Calculated properties

crystal	space group	theory	result
TiO(OH)	Pmn2_1	r²SCAN+U	crystal density 3.79 g/cm^3
KLaAl4Si4	P-3m1	DFT-r2SCAN	crystal density 2.86 g/cm^3; energy above the convex hull of competing phases -3 meV per atom; atomisation energy per atom 4.06 eV/atom; N(E_F) 0.19 per eV per atom
NbAl4	Cmcm	DFT-r2SCAN	formation energy -0.3 eV/atom
BaCo2O4	Ima2	PBE+U	V/N 16 Å^3/atom